DFT results

When the band of the bend of CH bonded to two C and Ru (mixed with the C-C stretch of CH bonded to two C and Ru; the 3rd highest in wavenumber of 5 such; 2 modes per cell) at the reacting site before the step O-Ru(C5H5)* + HCOOH → O-Ru(O2CH)* + CpH (earlier: RuCp2 binds at O-H and loses Cp as CpH) on Q³ α-cristobalite SiO2(101) surface (4.9 SiOH nm⁻²) (cell area 1.6 nm²) is calculated with rev-vdW-DF2 (remark: not checked against measurements), the surface-normal component of the infrared intensity per cell is 1.6 km/mol.
We ran LAK ΔSCF on r²SCAN geometries on an O atom (of a hydroxyl; neighbours Ga at 2.00 Å (which has 5 O), Ga at 2.14 Å (6 O), In at 2.32 Å (5 O); H at 0.987 Å; 0.99 Å from the defect) at interstitial H (charge -1; as a hydroxyl; nearest metals Ga at 2.5 Å, Ga at 2.5 Å, Ga at 2.5 Å, Ga at 2.6 Å and In at 2.8 Å) in a-InGaO (In:Ga = 1:2) (remark: a learned potential made the glass; metals trap two of the electrons, and in HSE06 such forms are almost never as stable as charge +1; includes a lasting rearrangement of the glass; without the cell's charged background, about 0.2 eV higher per unit of positive charge) and found that its O 1s core-level binding energy shift relative to the O average in the defect-free film is 0.71 eV.
When an O atom (bonded to 3 In; 3.91 Å from the defect) at interstitial H (charge -1; as H on metal; nearest metals In at 1.9 Å, In at 2.0 Å, Ga at 2.7 Å, In at 3.2 Å and In at 3.2 Å) in amorphous In-Ga oxide (In:Ga = 3:1) is calculated with LAK on r²SCAN geometries (remark: such values missed their lab check; a learned potential made the glass; usually not the lowest form at this charge; includes a lasting rearrangement of the glass), the ¹⁷O NMR quadrupolar coupling parameter C_Q is 3.57 MHz.
When Al(CH3)2Cp adsorbed on Al/Ru-terminated RuAl(110) is calculated with rev-vdW-DF2 (remark: an adsorbate's ring lies on the surface, and has nearly left its metal; some starts fell apart, so it may be short-lived), the closest Al(ads)–Ru(surf) contact is 2.58 Å, the shortest aluminum-aluminum bond from adsorbate to surface is 2.60 Å, the closest C(ads)–Ru(surf) contact is 2.25 Å, the d_max(Al-C) within the adsorbate is 2.06 Å and the longest C-C bond length in the adsorbate is 1.52 Å.